Computed values

an N DB with two Al back bonds and one Ga back bond near the Si3N4/Al0.25Ga0.75N interfaces on the polar faces (0.8 Å into the Al0.25Ga0.75N from interface 2, the N face, (000-1), of Al0.25Ga0.75N against Si3N4, total charge 0, reaction: N-H + H′2 → N-H′ + HH′) was studied in RPBE (remark: one path at one site in one model; an end point may not be fully relaxed; more than one step, with one saddle converged; not checked against measurements), where its energy of the activated complex (ref. charge-neutral passivated site alone and free H2) equals 1.45 eV.
Within RPBE, an N-Ga3 dangling bond near the polar GaN/Si3N4 interfaces (0.8 Å into the GaN from interface 2, the N face, (000-1), of GaN against Si3N4, total charge 0, reaction: N-H + H′2 → N-H′ + HH′) (remark: one path at one site in one model; more than one step, with one saddle converged; not checked against measurements) is found to have an energy of the activated complex (ref. charge-neutral passivated site alone and free H2) of 1.99 eV.